First-principles data

With r2SCAN ΔSCF on r2SCAN+rVV10 geometries, we obtain for a C atom (in C10H31N5Ta; bonded to 3 H and N; one of 10 alike) of reacted Ta(NMe2)5 (turned into C10H31N5Ta (with H from the slab, on O)) on α-cristobalite SiO2(101) with 4.9 Q³ silanols/nm² (adsorbed at an areal density of 0.61/nm²) (remark: not checked against measurements; other products may be lower) a C 1s core-level shift vs. C bonded to 3 H and N in gas-phase Ta(NMe2)5 of 0.21 eV and an initial-state part of the C 1s shift (relative to C bonded to 3 H and N in gaseous Ta(NMe2)5) of 0.79 eV.
With r2SCAN ΔSCF on r2SCAN+rVV10 geometries, we obtain for a C atom (in C12H29N3Ta; bonded to 3 H and C; 1.6 Å above the adsorbate-free surface's top heavy atom; one of 2 alike) of reacted Ta(NtBu)(NEt2)3 (split into C12H29N3Ta (on Si) and C4H10N (on Si)) on unpassivated silicon (100) in the p(2×2) tilted-dimer structure (adsorbed at an areal density of 0.42/nm²) (remark: not checked against measurements; other products may be lower) a core-level C 1s binding-energy shift (relative to C bonded to 3 H and C in gaseous Ta(NtBu)(NEt2)3, C-C 1.53 Å) of -0.10 eV, an initial-state part of the C 1s shift (relative to C bonded to 3 H and C in gaseous Ta(NtBu)(NEt2)3, C-C 1.53 Å) of 1.46 eV and a final-state (screening) part of the C 1s shift (relative to C bonded to 3 H and C in gaseous Ta(NtBu)(NEt2)3, C-C 1.53 Å) of -1.56 eV.
Calculations on a C atom (in C11H24HfN3; bonded to H, 2 C and Hf; one of 5 alike) of reacted HfCp(NMe2)3 (turned into C11H24HfN3 (with H from the slab, on O)) on β-Si3N4(0001) slab terminated by 6.0 OH and 6.0 NH per square nanometer of surface (adsorbed at an areal density of 0.67/nm²) with r2SCAN ΔSCF on r2SCAN+rVV10 geometries (remark: not checked against measurements; the surface is metastable, as it has a lower form; other products may be lower) yield a C 1s ΔBE relative to C bound to H, 2 C and Hf in gaseous CpHf[N(CH3)2]3 of -0.25 eV, an initial-state part of the C 1s shift (relative to C bonded to H, 2 C and Hf in gaseous HfCp(NMe2)3) of 0.62 eV and a screening contribution to the C 1s CLS vs. C bonded to H, 2 C and Hf in gas-phase CpHf(NMe2)3 of -0.87 eV.
With PBEsol ΔSCF on r2SCAN+rVV10 geometries, we obtain for a C atom (in C8H21N2Si; bonded to 3 H and C; one of 6 alike) of reacted SiH2(NHtBu)2 (split into C8H21N2Si (on Mo) and H (on Mo)) on bare Mo(110) (coverage 0.65 per nm²) (remark: not checked against measurements; other products may be lower) a core-level C 1s binding-energy shift (relative to C bonded to 3 H and C in gaseous SiH2(NHtBu)2, after adding the adsorbate-free surface's work function) of -0.85 eV.
With HSE06 ΔSCF on r2SCAN+rVV10 geometries, we obtain for a C atom (in C4H10AlO; bonded to 3 H and C; one of 2 alike) of the adsorbed product of the step O-H* + AlMe2(OiPr) → O-AlMe(OiPr)* + CH4 on (-111)-oriented monoclinic HfO2 with a hydroxylated surface holding 2.3 terminal OH, 2.3 bridged OH and 2.3 H2O per square nanometre (adsorbed at an areal density of 0.76/nm²) (remark: not checked against measurements; the product may have lower forms) a C 1s core-level shift (CLS) referenced to the C atom with 3 H and one C as neighbors in an isolated AlMe2(OiPr) molecule of -0.62 eV.
Calculations on a C atom (bonded to 3 H and N; C-N 1.47 Å; one of 4 alike) of intact adsorbed Sn(NMe2)4 on pristine Al(111) (adsorbed at an areal density of 0.91/nm²) with RPBE ΔSCF on r2SCAN+rVV10 geometries (remark: not checked against measurements; partly dissociated, with a bond stretched by over 18%; at best metastable, as a reacted form is lower) yield a work-function-corrected C 1s binding energy shift (adsorbate-free surface Φ added) from C bonded to 3 H and N in tetrakis(dimethylamido)tin(IV) vapour of -1.56 eV.
Calculations on a C atom (bonded to H and 2 C, and to Ru of the surface; C-C 1.45 to 1.53 Å, C-surface Ru 2.18 Å; one of 2 alike) of intact adsorbed CpH on Ru(0001), with a quarter layer of O in hcp hollows (2×2) (coverage 0.99 per nm²) with PBEsol ΔSCF on r2SCAN+rVV10 geometries (remark: not checked against measurements; a bond of the surface opens) yield a core-level C 1s binding-energy shift (relative to C bonded to H and 2 C in gaseous CpH, a mean over 2 such atoms, after adding the adsorbate-free surface's work function) of -1.32 eV.
With HSE06 ΔSCF on r2SCAN+rVV10 geometries, we obtain for a C atom (in C5H13InNO; bonded to 2 H, N and C) of the adsorbed product of the step O-InMe(dmp)* + H2O → O-In(OH)(dmp)* + CH4 (earlier: InMe2(dmp) binds at O-H and loses Me as CH4; dmp = 3-dimethylaminopropyl) on hydroxylated wurtzite ZnO(0001), with 5.6 bridging OH per nm² (coverage 0.92 per nm²) (remark: not checked against measurements; the slab has an unscreened polarization field; the product may have lower forms) a core-level C 1s binding-energy shift (relative to C bonded to 2 H, N and C in gaseous InMe2(dmp)) of -1.88 eV.
Calculations on a C atom (bonded to 3 H and Si; C-Si 1.85 Å) of intact adsorbed SiMe2(NMe2)2 on amorphous Al2O3 with 7.2 F per nm² (coverage 0.90 per nm²) with PBEsol ΔSCF on r2SCAN+rVV10 geometries (remark: not checked against measurements; one small patch, and a learned potential made the glass; the surface is metastable, as it has a lower form) yield a ΔBE(C 1s) relative to C bonded to 3 H and 1 Si in Me2Si(NMe2)2(g) of 1.54 eV.
With PBEsol ΔSCF on r2SCAN+rVV10 geometries, we obtain for a C atom (in C2H8NOTi; bonded to 3 H and N; one of 2 alike) of the adsorbed product of the step (O)2Ti(NMe2)2* + H2O → (O)2Ti(NMe2)(OH)* + HNMe2 (earlier: Ti(NMe2)4 binds at O-H and loses NMe2 as HNMe2, then the grafted group loses NMe2 as HNMe2 to another O-H) on hydroxylated anatase TiO2(001), with 4.7 terminal OH per nm² (coverage 0.78 per nm²) (remark: not checked against measurements; the real surface's full reconstruction is left out; one NMe2 had taken a further hydrogen beforehand, which the equation doesn't show; the product may have lower forms) a core-level C 1s binding-energy shift relative to C bonded to 3 H and N in gaseous Ti(NMe2)4, a mean over 8 such atoms of 1.23 eV.
Calculations on a substitutional C impurity at the As site neighboring the H interstitial (C_As–H_i) in AlAs (aluminum arsenide) (charge 0, atom: C with 1 H at 1.13 Å and 3 Al at 2.02 Å, part of the defect) with r2SCAN ΔSCF (remark: such values missed their lab check; one k-point can split like atoms by about 0.3 eV) yield a ΔEB(C 1s) relative to C_As (q = -1) of 0.70 eV, an initial-state contribution to the C 1s core-level shift relative to substitutional C on the As site in charge state -1 of 0.47 eV and a final-state contribution to the C 1s core-level shift relative to C on the As site in charge state -1 of 0.23 eV.
With r2SCAN ΔSCF on r2SCAN+rVV10 geometries, we obtain for a C atom (bonded to O, and to Ga of the surface) of intact adsorbed CO on bare GaAs(110) (coverage 0.74 per nm²) (remark: not checked against measurements; less sure, as electrons probably drifted into a level that the hole pulls down) a C 1s core-electron binding energy shift (ΔCEBE) relative to C bound to O in an isolated CO molecule of -4.11 eV and an electronic relaxation part of the carbon 1s XPS shift, referenced to C attached to O in CO vapour of -5.67 eV.
Calculations on a C atom (in a molecule with no bond to the surface; bonded to H, N and 2 C; one of 2 alike) of intact adsorbed SiH3(NiPr2) on pristine Ir(111) (adsorbed at an areal density of 0.98/nm²) with r2SCAN ΔSCF on r2SCAN+rVV10 geometries (remark: not checked against measurements; at best metastable, as a reacted form is lower) yield a core-level C 1s binding-energy shift (relative to C bonded to H, N and 2 C in gaseous SiH3(NiPr2), after adding the adsorbate-free surface's work function) of -1.18 eV, an initial-state part of the C 1s shift (relative to C bonded to H, N and 2 C in gaseous SiH3(NiPr2), after adding the adsorbate-free surface's work function) of 0.79 eV and a final-state (screening) part of the C 1s shift (relative to C bonded to H, N and 2 C in gaseous SiH3(NiPr2), after adding the adsorbate-free surface's work function) of -1.97 eV.
With r2SCAN ΔSCF on r2SCAN+rVV10 geometries, we obtain for a C atom (bonded to 3 H and O; one of 4 alike) of intact adsorbed Ti(OMe)4 on Si-terminated bare CoSi2(111) surface (outermost trilayer Si-Co-Si) (adsorbed at an areal density of 0.91/nm²) (remark: not checked against measurements) a core-level C 1s binding-energy shift (relative to C bonded to 3 H and O in gaseous Ti(OMe)4, after adding the adsorbate-free surface's work function) of -0.06 eV, an initial-state part of the C 1s shift (relative to C bonded to 3 H and O in gaseous Ti(OMe)4, after adding the adsorbate-free surface's work function) of 2.14 eV and a final-state (screening) part of the C 1s shift (relative to C bonded to 3 H and O in gaseous Ti(OMe)4, after adding the adsorbate-free surface's work function) of -2.20 eV.